DFT results

MgZnO2 (space group P3m1), neutral vacancy on the oxygen sublattice (V_O) (site 2 of 6), cell size N_atoms = 36 by DFT (PBEsol) → mean radial displacement of the defect's first coordination shell (positive outward) 0.017 Å, largest atomic shift in the host crystal 0.041 Å
B-type scandium sesquioxide, neutral vacancy on the oxygen sublattice (V_O) (site 1 of 5), cell size N_atoms = 45 by DFT (PBE) → mean radial displacement of the defect's first coordination shell (positive outward) 0.008 Å, largest atomic shift in the host crystal 0.074 Å
Ti2HfCN2 (space group P-3m1), neutral Hf vacancy, 24-atom cell by DFT (r2SCAN) → mean radial displacement of the defect's first coordination shell (positive outward) 0.108 Å, largest atomic shift in the host crystal 0.109 Å
Cd3SeTe2 (space group P3m1), neutral vacancy on the cadmium sublattice (V_Cd) (next to 3 Se and 1 Te), cell size N_atoms = 24 by DFT (PBE) → mean radial displacement of the defect's first coordination shell (positive outward) -0.090 Å, largest atomic shift in the host crystal 0.237 Å
TaSnS2 (space group P63/mmc), neutral S vacancy, 32-atom cell by DFT (PBE) → mean radial displacement of the defect's first coordination shell (positive outward) -0.088 Å, largest atomic shift in the host crystal 0.100 Å
Ba3Zr2O7 (space group I4/mmm), neutral O vacancy (site 1 of 3), 24-atom cell by DFT (PBEsol) → mean radial displacement of the defect's first coordination shell (positive outward) 0.006 Å, largest atomic shift in the host crystal 0.126 Å
Ti2TaAl5 (space group P4/mmm), neutral Ta-on-Ti antisite (next to 12 Al), 32-atom cell by DFT (PBEsol) → mean radial displacement of the defect's first coordination shell (positive outward) 0.004 Å, largest atomic shift in the host crystal 0.036 Å
SnWS2TeSe (space group P3m1), neutral Te-on-Sn antisite, 24-atom cell by rVV10 → mean radial displacement of the defect's first coordination shell (positive outward) 0.114 Å, largest atomic shift in the host crystal 0.350 Å
Ti2GeSi3 (space group C2), neutral vacancy on the titanium sublattice (V_Ti) (next to 3 Ge and 7 Si), cell size N_atoms = 36 by DFT (PBE) → mean radial displacement of the defect's first coordination shell (positive outward) -0.046 Å, largest atomic shift in the host crystal 0.145 Å
HfTaC2 (space group R-3m), neutral vacancy on the tantalum sublattice (V_Ta), cell size N_atoms = 32 by DFT (PBE) → mean radial displacement of the defect's first coordination shell (positive outward) 0.062 Å, largest atomic shift in the host crystal 0.069 Å
WMo3Se3Te5 (space group P3m1), neutral molybdenum-on-selenium antisite defect (Mo_Se) (site 2 of 3), cell size N_atoms = 36 by rev-vdW-DF2 → mean radial displacement of the defect's first coordination shell (positive outward) -0.085 Å, largest atomic shift in the host crystal 0.113 Å
NaLiNb2O6 (space group R3), neutral lithium-on-niobium antisite defect (Li_Nb) (site 2 of 2), cell size N_atoms = 40 by DFT (PBE) → mean radial displacement of the defect's first coordination shell (positive outward) 0.278 Å, largest atomic shift in the host crystal 0.426 Å
hcp Zn (space group P63/mmc), neutral Zn vacancy, 36-atom cell by DFT (PBE) → mean radial displacement of the defect's first coordination shell (positive outward) -0.091 Å, largest atomic shift in the host crystal 0.156 Å
In3GaAs4 (space group P-43m), neutral arsenic-on-indium antisite defect (As_In), cell size N_atoms = 32 by DFT (PBE) → mean radial displacement of the defect's first coordination shell (positive outward) -0.026 Å, largest atomic shift in the host crystal 0.034 Å
AgCuAl2 (space group P2/m), neutral vacancy on the copper sublattice (V_Cu), cell size N_atoms = 32 by DFT (PBE) → mean radial displacement of the defect's first coordination shell (positive outward) 0.016 Å, largest atomic shift in the host crystal 0.117 Å
Al8P3As2Sb3 (space group P3m1), neutral Al-on-P antisite (site 3 of 3), 48-atom cell by DFT (PBE) → mean radial displacement of the defect's first coordination shell (positive outward) 0.138 Å, largest atomic shift in the host crystal 0.140 Å
Lu2CdSe4 (space group Fd-3m), neutral Cd-on-Lu antisite, 28-atom cell by DFT (PBEsol) → mean radial displacement of the defect's first coordination shell (positive outward) 0.023 Å, largest atomic shift in the host crystal 0.034 Å
Ga2Al2P3Sb (space group R3m), neutral vacancy on the antimony sublattice (V_Sb), cell size N_atoms = 32 by DFT-LDA → mean radial displacement of the defect's first coordination shell (positive outward) -0.299 Å, largest atomic shift in the host crystal 0.496 Å
Ba2CuO2Te (space group P4/mmm), neutral Ba vacancy, 24-atom cell by DFT (PBE) → mean radial displacement of the defect's first coordination shell (positive outward) 0.151 Å, largest atomic shift in the host crystal 0.309 Å
antiferrodistortive strontium titanium trioxide, neutral vacancy on the strontium sublattice (V_Sr), cell size N_atoms = 40 by DFT (PBE) → mean radial displacement of the defect's first coordination shell (positive outward) 0.073 Å, largest atomic shift in the host crystal 0.232 Å
In2Ga2AlP5 (space group Cm), neutral vacancy on the phosphorus sublattice (V_P) (next to 2 Ga and 2 In), cell size N_atoms = 30 by DFT (PBEsol) → mean radial displacement of the defect's first coordination shell (positive outward) -0.180 Å, largest atomic shift in the host crystal 0.483 Å
InScNP (space group R3m), neutral vacancy on the nitrogen sublattice (V_N), cell size N_atoms = 28 by DFT (PBEsol) → mean radial displacement of the defect's first coordination shell (positive outward) 0.137 Å, largest atomic shift in the host crystal 0.553 Å
GeSiC2 (space group P-6m2), neutral C vacancy (next to 3 Si), 36-atom cell by r2SCAN+rVV10 → mean radial displacement of the defect's first coordination shell (positive outward) -0.012 Å, largest atomic shift in the host crystal 0.049 Å
A15 Mo3Al (space group Pm-3n), neutral aluminum-on-molybdenum antisite defect (Al_Mo), cell size N_atoms = 32 by DFT (PBE) → mean radial displacement of the defect's first coordination shell (positive outward) 0.001 Å, largest atomic shift in the host crystal 0.038 Å
MoWSi4 (space group Cmmm), neutral molybdenum-on-tungsten antisite defect (Mo_W), cell size N_atoms = 36 by DFT (PBEsol) → mean radial displacement of the defect's first coordination shell (positive outward) -0.003 Å, largest atomic shift in the host crystal 0.004 Å
CdHg2Se3 (space group C2), neutral vacancy on the selenium sublattice (V_Se) (2-fold site), cell size N_atoms = 24 by DFT (PBEsol) → mean radial displacement of the defect's first coordination shell (positive outward) -0.532 Å, largest atomic shift in the host crystal 0.613 Å
Pt3TeSe5 (space group Cm), neutral Se vacancy (site 4 of 5), 27-atom cell by PBE+D3(BJ) → mean radial displacement of the defect's first coordination shell (positive outward) -0.006 Å, largest atomic shift in the host crystal 0.069 Å
hexagonal yttrium sesquioxide (space group P-3m1), neutral vacancy on the oxygen sublattice (V_O) (4-fold site), cell size N_atoms = 30 by DFT (PBEsol) → mean radial displacement of the defect's first coordination shell (positive outward) 0.006 Å, largest atomic shift in the host crystal 0.058 Å
Mg3SeTe2 (space group I-4m2), neutral Mg vacancy (next to 2 Se and 2 Te), 30-atom cell by DFT (r2SCAN) → mean radial displacement of the defect's first coordination shell (positive outward) -0.299 Å, largest atomic shift in the host crystal 0.811 Å
delafossite PtCoO2, neutral platinum-on-cobalt antisite defect (Pt_Co), cell size N_atoms = 28 by DFT (PBEsol) → mean radial displacement of the defect's first coordination shell (positive outward) 0.103 Å, largest atomic shift in the host crystal 0.104 Å
epsilon-tantalum(III) nitride (space group P-62m), neutral vacancy on the tantalum sublattice (V_Ta) (3-fold site), cell size N_atoms = 36 by DFT (PBEsol) → mean radial displacement of the defect's first coordination shell (positive outward) 0.029 Å, largest atomic shift in the host crystal 0.031 Å
Al2AsP (space group P3m1), neutral aluminum-on-phosphorus antisite defect (Al_P) (site 1 of 2), cell size N_atoms = 32 by DFT-LDA → mean radial displacement of the defect's first coordination shell (positive outward) 0.154 Å, largest atomic shift in the host crystal 0.213 Å